Simulation summary

AgAu$_2$N (P4/mmm), +0.5% (001) biaxial strain by PBE → volume 20.4 Å³ per atom
TiNbTa$_2$Si$_8$ (C222), -2.4% (010) biaxial strain by PET-OMat-S (machine-learned potential) → volume 14.1 Å³ per atom
Hf6CN5 (C2/m), +1.6% uniaxial strain along [100] by r2SCAN → density of states within about 0.4 eV of the Fermi level 0.247 states/eV per atom, energy relative to the unstrained cell 4.440 meV/atom, uniaxial stress, positive in tension 7.699 GPa
InAl3Sb4 (Pmm2), -0.75% biaxial strain in the (100) plane by PBE → lattice constant a 4.503 Å, lattice constant b 8.889 Å, lattice constant c 6.262 Å, density 4.524 g/cm³, mean distance to the nearest neighbour 2.703 Å, shortest distance from In to its first shell of neighbours 2.827 Å